First-principles data

Crystal & Symmetry & System & Functional & Remark & Result \\
\hline
Mg8YZn4 & C2/m, monoclinic & neutral vacancy on the yttrium sublattice, 52-atom simulation cell & HISS & - & density of states within about 0.4 eV of the Fermi level 0.293 states/eV per atom \\
Ag2In & P-6m2, hexagonal & - & HSE & doubtful & density of states within about 0.4 eV of the Fermi level 0.219 states/eV per atom \\
Ti2NbSn & P42/mmc & Hf substituting for Nb, 1 in 8 & SOGGA11 & - & density of states within about 0.4 eV of the Fermi level 1.393 states/eV per atom \\
Ba2MgGa7 & P-4m2 & Sn substituting for Mg, 1 in 4 & r²SCAN & - & density of states within about 0.4 eV of the Fermi level 0.264 states/eV per atom \\
Li2Tl & Cmcm, orthorhombic & silver dopant on a thallium site, site fraction 1/12 & HSEsol & - & density of states within about 0.4 eV of the Fermi level 0.252 states/eV per atom \\
Y3GeTe2 & P-3m1, trigonal & neutral tellurium-on-germanium antisite, 24-atom simulation cell & WC & - & density of states within about 0.4 eV of the Fermi level 0.422 states/eV per atom \\
NbMoS2Se2 & Imm2, orthorhombic & iodine dopant on a sulfur site (next to 3 Nb), 12.5% I doping & optB88-vdW & - & density of states within about 0.4 eV of the Fermi level 0.307 states/eV per atom \\
AuCu2In & I-4m2, tetragonal & neutral indium-on-gold antisite, 36-atom simulation cell & GGA-PBEsol & - & density of states within about 0.4 eV of the Fermi level 0.259 states/eV per atom \\
HfZrTi3N5 & R3m & - & r²SCAN & - & density of states within about 0.4 eV of the Fermi level 0.378 states/eV per atom \\
AgIn5 & I4/mcm, tetragonal & cadmium dopant on an indium site (9-fold site), site fraction 1/20 & LDA & - & density of states within about 0.4 eV of the Fermi level 0.360 states/eV per atom \\
Au5Ag4Zn4 & P-1, triclinic & - & GGA-PBEsol & doubtful & density of states within about 0.4 eV of the Fermi level 0.302 states/eV per atom \\
La2ScRh4P3 & P-4m2 & As substituting for P (8-fold site), 1 in 12 & GGA-PBEsol & - & density of states within about 0.4 eV of the Fermi level 0.578 states/eV per atom \\
TaCoSi & Pnma, orthorhombic & hafnium dopant on a tantalum site, site fraction 1/8 & GGA-PBEsol & - & density of states within about 0.4 eV of the Fermi level 0.498 states/eV per atom \\
HfTiGe & P4/nmm, tetragonal & neutral germanium-on-titanium antisite, 24-atom simulation cell & r²SCAN & - & density of states within about 0.4 eV of the Fermi level 0.606 states/eV per atom \\
1T-PtTe2 & - & niobium dopant on a platinum site, 11.1% Nb doping & MS0 & - & density of states within about 0.4 eV of the Fermi level 0.391 states/eV per atom \\
SrCaPtAl & R3m, rhombohedral & gold dopant on a platinum site, 7.69% Au doping & r2SCAN+SOC & - & density of states within about 0.4 eV of the Fermi level 0.732 states/eV per atom \\
In8Sn3 & C2/m, monoclinic & - & vdW-DF & - & density of states within about 0.4 eV of the Fermi level 0.453 states/eV per atom \\
ScVAu4 & P4/mmm & - & GGA-PBEsol & - & density of states within about 0.4 eV of the Fermi level 0.554 states/eV per atom; spin polarisation near the Fermi level 40.41 %; largest spin moment on one atom 1.527 μB \\
Mg2ZnGa9 & P4/mmm & Cd substituting for Ga (site 3 of 4), 1 in 18 & HISS & - & density of states within about 0.4 eV of the Fermi level 0.290 states/eV per atom \\
yuanjiangite (AuSn) & - & ruthenium dopant on a gold site, site fraction 1/16 & r2SCAN+rVV10 & - & density of states within about 0.4 eV of the Fermi level 0.348 states/eV per atom \\
Mo6CoAg & Pm-3, cubic & - & r²SCAN & - & density of states within about 0.4 eV of the Fermi level 0.831 states/eV per atom; spin polarisation near the Fermi level -12.86 %; largest spin moment on one atom 1.814 μB \\
WAu9Sn2 & R3, rhombohedral & dopants on mutually distant sites & MS-PBEl & - & density of states within about 0.4 eV of the Fermi level 0.475 states/eV per atom \\
δ-Al3Ni2 & P-3m1 & Cu substituting for Al (6-fold site), 1 in 18 & AM05 & - & density of states within about 0.4 eV of the Fermi level 0.342 states/eV per atom \\
Sr3CaSc2Ag8Ge6 & Fmm2, orthorhombic & - & HSE & - & density of states within about 0.4 eV of the Fermi level 0.361 states/eV per atom \\
Fe8CoNi & P3m1, trigonal & aluminum dopant on an iron site (site 5 of 8), 12.5% Al doping & GGA-PBEsol & doubtful & density of states within about 0.4 eV of the Fermi level 1.212 states/eV per atom; spin polarisation near the Fermi level -2.69 %; net spin moment of the cell 3.178 μB; largest spin moment on one atom 1.465 μB \\
Hf2Zr2N3 & Cm, monoclinic & carbon dopant on a nitrogen site (site 3 of 6), site fraction 1/18 & HSE & doubtful: this method may have relaxed the cell to another structure than the given one & density of states within about 0.4 eV of the Fermi level 0.355 states/eV per atom \\
MgY2MnB & P4/mmm, tetragonal & - & GGA-PBEsol & doubtful: the average over energy may be far from the value at the Fermi level itself, and can even change the other way & density of states within about 0.4 eV of the Fermi level 0.767 states/eV per atom \\
Zr3NbC4 & Cmmm, orthorhombic & - & r²SCAN & - & density of states within about 0.4 eV of the Fermi level 0.225 states/eV per atom \\
ZrPdZn11 & P-1, triclinic & neutral vacancy on the zinc sublattice (next to 2 Pd and 8 Zn), 26-atom simulation cell & HSEsol & - & density of states within about 0.4 eV of the Fermi level 0.291 states/eV per atom \\
Hf2S & P6_3/mmc, hexagonal & vanadium dopant on a hafnium site, site fraction 1/16 & GGA-PBEsol & - & density of states within about 0.4 eV of the Fermi level 0.550 states/eV per atom; spin polarisation near the Fermi level 9.13 %; net spin moment of the cell 1.207 μB; largest spin moment on one atom 0.994 μB \\
Fe3CoPtNi3 & Fmmm, orthorhombic & - & HSE & - & density of states within about 0.4 eV of the Fermi level 0.245 states/eV per atom; spin polarisation near the Fermi level -27.47 %; largest spin moment on one atom 3.376 μB \\
MoMnCo2 & P4/mmm, tetragonal & neutral hydrogen in an interstitial position, 32-atom simulation cell & GGA-PBEsol & - & density of states within about 0.4 eV of the Fermi level 0.842 states/eV per atom; spin polarisation near the Fermi level -0.86 %; largest spin moment on one atom 1.385 μB \\